Simulation summary

Crystal & Space group & Functional & Remark & Result \\
\hline
Ba2CaPd2 & Immm & r²SCAN & elastically unstable & 11 component of the elastic stiffness tensor in Voigt notation 53.2 GPa; 12 component of the elastic stiffness tensor in Voigt notation 25.9 GPa; 13 component of the elastic stiffness tensor in Voigt notation 22.8 GPa; 22 component of the elastic stiffness tensor in Voigt notation 52.9 GPa; 23 component of the elastic stiffness tensor in Voigt notation 7.4 GPa; 33 component of the elastic stiffness tensor in Voigt notation 29.3 GPa \\
AlAg2SrSi & Imm2 & r²SCAN & - & 44 component of the elastic stiffness tensor in Voigt notation 30.8 GPa; 55 component of the elastic stiffness tensor in Voigt notation 35.5 GPa; 66 component of the elastic stiffness tensor in Voigt notation 23.2 GPa \\
AgSbTe & C2/m & r2SCAN+rVV10 & - & 46 component of the elastic stiffness tensor in Voigt notation -9.8 GPa \\
MnAgTe2 & P2_1/m & r2SCAN+rVV10 & - & 11 component of the elastic stiffness tensor in Voigt notation 65.1 GPa; 12 component of the elastic stiffness tensor in Voigt notation 29.1 GPa; 13 component of the elastic stiffness tensor in Voigt notation 31.3 GPa; 22 component of the elastic stiffness tensor in Voigt notation 53.2 GPa; 23 component of the elastic stiffness tensor in Voigt notation 36.9 GPa; 33 component of the elastic stiffness tensor in Voigt notation 68.4 GPa \\
Y5As4Te & C2/m & r2SCAN+rVV10 & - & 46 component of the elastic stiffness tensor in Voigt notation -16.8 GPa \\
C11H12O5S & P-1 & r2SCAN+rVV10 & - & 44 component of the elastic stiffness tensor in Voigt notation 9.6 GPa; 55 component of the elastic stiffness tensor in Voigt notation 6.5 GPa; 66 component of the elastic stiffness tensor in Voigt notation 5.4 GPa; 14 component of the elastic stiffness tensor in Voigt notation -0.3 GPa; 15 component of the elastic stiffness tensor in Voigt notation -3.5 GPa; 16 component of the elastic stiffness tensor in Voigt notation -1.2 GPa \\
MoRu2Si & P4/mmm & r²SCAN & - & 11 component of the elastic stiffness tensor in Voigt notation 538 GPa; 12 component of the elastic stiffness tensor in Voigt notation 133 GPa; 13 component of the elastic stiffness tensor in Voigt notation 221 GPa; 33 component of the elastic stiffness tensor in Voigt notation 442 GPa; 44 component of the elastic stiffness tensor in Voigt notation 166 GPa; 66 component of the elastic stiffness tensor in Voigt notation 137 GPa \\
CuSe2O4As2F12 & C2 & r²SCAN & - & 11 component of the elastic stiffness tensor in Voigt notation 27.6 GPa; 12 component of the elastic stiffness tensor in Voigt notation 10.3 GPa; 13 component of the elastic stiffness tensor in Voigt notation 20.8 GPa; 22 component of the elastic stiffness tensor in Voigt notation 24.9 GPa; 23 component of the elastic stiffness tensor in Voigt notation 12.0 GPa; 33 component of the elastic stiffness tensor in Voigt notation 29.5 GPa \\